Simulation summary

SiC (silicon carbide) (space group #186), N_C at a single Shockley stacking fault (1SSF) of type (3,1) on (0001), 4H polytype, Zhdanov numbers counted towards the Si face, charge +1 by r2SCAN (VASP) (remark: not checked against measurements; uncertain by about 0.005 eV from the potential step across the fault) → segregation energy (on the site nearest the fault plane, negative if bound, from the bulk's hexagonal site, from the side of the polar fault on which the guest's energy is lower) 0.113 eV, segregation energy (on the lowest site near the fault, negative if bound, from the bulk's hexagonal site, from the side of the polar fault on which the guest's energy is lower) 0.002 eV
one H atom captured in an O vacancy in a-InGaZnO_x (In:Ga:Zn = 2:1:1) by HSE06 (relaxed in HSE06) (remark: a learned potential made the glass; not checked against measurements; the RPA puts such levels lower in energy; some of its traps are shallow in r2SCAN, and may ionise in a larger cell) → standard deviation over sites of the transition level (+1/-1) 0.27 eV, standard deviation over sites of the transition level (+1/-1, after any downhill hop at each charge) 0.23 eV
In-Ga-Zn oxide (amorphous, 1:3:2 metal atomic ratio), In atom (neighbours O at 2.04, 2.10, 2.13 and 2.25 Å; nearest metal Ga at 3.07 Å; 2.04 Å from the defect) at an O vacancy (charge +1; the missing O was bonded to 2 In, 1 Ga and 1 Zn; nearest metals In at 2.0 Å, In at 2.0 Å, Ga at 2.2 Å, Zn at 2.5 Å and Zn at 3.6 Å) by r2SCAN meta-GGA (remark: a learned potential made the glass; this form is never the stable one in HSE06) → net s spin on the atom (in its PAW sphere) 0.034 electrons, net p spin on the atom (in its PAW sphere) 0.025 electrons, net d spin on the atom (in its PAW sphere) 0.005 electrons
reaction Ti(N(CH3)2)Cl2* → TiCl2* + N(CH3)2* on Si/Ti-terminated C54-TiSi2(131) (axes a < b < c) by RPBE//rev-vdW-DF2 (remark: this method puts whole depositions too far uphill) → reaction energy (each species adsorbed separately) 0.06 eV
surface-fluorinated (-111)-oriented monoclinic HfO2 (fluorine areal density 18.3 nm⁻²), surface F atom (bonded to 2 Hf; 0.2 Å below the adsorbate-free surface's top heavy atom; one of 3 alike) beside intact adsorbed SiMe2(NMe2)2, coverage 0.76 per nm² by HSE06 ΔSCF on r2SCAN+rVV10 geometries (remark: its lab check passed, but had no case like this; the surface is metastable, as it has a lower form; a bond of the surface opens) → core-level F 1s binding energy (from the vacuum level of the adsorbate-free surface, calibrated to one measured line) 692.86 eV
gaseous Hf(OMe)3(AsH3), name: (arsine)trimethoxohafnium by ωB97M-V//ωB97X-D3(BJ) (remark: not checked against measurements) → adiabatic electron affinity (the anion is rearranged) 0.65 eV
α-cristobalite SiO2(101) with 4.9 single silanols per nm², Sn atom (in C6H18N3Sn; bonded to 3 N, and to O of the surface) of the adsorbed product of the step O-H* + Sn(NMe2)4 → O-Sn(NMe2)3* + HNMe2, coverage 0.61 per nm² by HSE06 ΔSCF on r2SCAN+rVV10 geometries (remark: its lab check passed, but had no case like this; its calibration, in a metal, may not carry over; the product may have lower forms) → core-level Sn 3d5/2 binding energy (from the vacuum level of the adsorbate-free surface, calibrated to one measured line) 492.94 eV
amorphous InGaZnO4 generated with a cooling rate of 270 K/ps, O atom (bonded to 1 In, 2 Ga and 1 Zn at 1.90 to 2.27 Å), defect-free, quenched sample 7 by r2SCAN meta-GGA (remark: such values missed their lab check; a learned potential made the glass; the sign means little, as η is near 1) → quadrupole coupling C_Q of ¹⁷O -2.14 MHz, field-gradient asymmetry η 0.91
W (110), bare, full inhibitor layer of trimethoxy(propyl)silane (bound by Si(nPr)(OMe)3 → SiC5H13O2* + CH2O* + ½ H2), 1.48 nm² cell, 2.0 molecules per nm² by r2SCAN+rVV10 (remark: this method missed its lab check on layers' densities and losses) → mean reaction energy per molecule -2.35 eV, reaction energy of putting back the most weakly held molecule -2.11 eV
amorphous TiO2, one H2O molecule, at one cell's bottleneck, centred 1.59 Å from the nearest atom of the undisturbed glass, closest contact H to O 1.38 Å, at the transition state by r2SCAN+rVV10 (remark: a learned potential made the glass; bonds of the glass change; for the intact gas, which may also react with the glass; the gas reacts beyond the saddle; a lower path may be missing) → harmonic wavenumber of the guest with the glass held still (7th highest mode) 550 cm-1, harmonic wavenumber of the guest with the glass held still (8th highest mode) 390 cm-1
aqueous cleavage of the In-O bond of In(OH)2(H2O)-OZn(OH)(H2O)2 (a cluster model of an oxide of In, Ga, Zn or Sn, such as IGZO or ITO) by oxalic acid, 3 further explicit waters, etchant at 1 mol/L, a path on which the metal first binds the new group by ωB97M-V/SMD//B3LYP-D4 (remark: this method missed its lab check; includes the metal's uptake of water; the metal may hold too few waters; forms with a further bridge, which can be much lower, were left out) → electronic energy of the product complex relative to the separated reactants -149.2 kJ/mol
(0001) surface of β-Si3N4 with NH2 and NH coverages of 6.0 and 6.0 nm⁻², surface N atom (bonded to 2 H and Si, and to Zr of the adsorbate; 0.1 Å above the adsorbate-free surface's top heavy atom) beside the adsorbed product of the step N-Zr(NMe2)3* + NH3 → N-Zr(NH2)(NMe2)2* + HNMe2 (earlier: Zr(NMe2)4 binds at N-H and loses NMe2 as HNMe2), coverage 0.67 per nm² by PBEsol ΔSCF on r2SCAN+rVV10 geometries (remark: its lab check passed, but had no case like this; the product may have lower forms) → core-level N 1s binding energy (from the vacuum level of the adsorbate-free surface, calibrated to one measured line) 402.52 eV, core-level N 1s binding-energy shift (relative to the substrate's own line) 1.97 eV
amorphous Al2O3 surface bearing 7.2 OH groups per nm², reaction OH* + benzotriazole → C6H4N3* + H2O, 1.11 nm² cell, gas at 10 Pa by transition-state theory on rev-vdW-DF2//r2SCAN+rVV10 (remark: this method missed its lab check on sticking probabilities; a higher saddle may lie on the way; one patch of a glass that a learned potential made; other bonds change too; the slab has a lower form) → log10 of the reaction probability per collision (250 °C) -2.2
thermal atomic layer deposition of Mo on Mo(110) using MoCl4, CH3CH2I and H2, pulsed in that order, doses: 10 Pa for 2 s then 100 Pa for 10 s then 100 Pa for 10 s, with 5 s purges by a mean-field microkinetic model on optB88-vdW//rev-vdW-DF2 (worse than guessing on published processes) (remark: this model missed its lab check; near this end, the outcome rests on a by-product's vapour pressure, which is very unsure) → lowest temperature of the ALD window (scanned from 50 to 400 °C) 375 °C
Ru (0001), bare, acetone adsorbed, 1.01 nm² cell by transition-state theory on rev-vdW-DF2//r2SCAN+rVV10 (remark: this method missed its lab check on desorption) → Arrhenius activation energy of molecular desorption (250 °C) 1.02 eV, log10 of the rate constant of molecular desorption in s⁻¹ (150 °C) 6.4, log10 of the rate constant of molecular desorption in s⁻¹ (250 °C) 8.8, log10 of the rate constant of molecular desorption in s⁻¹ (350 °C) 10.3, log10 of the rate constant of molecular desorption in s⁻¹ (450 °C) 11.4
In-Ga-Zn oxide (amorphous, 2:1:3 metal atomic ratio), In atom (bonded to 5 O at 2.05 to 2.35 Å) (the higher in coupling of 2 such), defect-free, quenched sample 2 by LAK on r2SCAN geometries (remark: such values missed their lab check, which had only other elements; a learned potential made the glass) → quadrupole coupling C_Q of ¹¹⁵In 277 MHz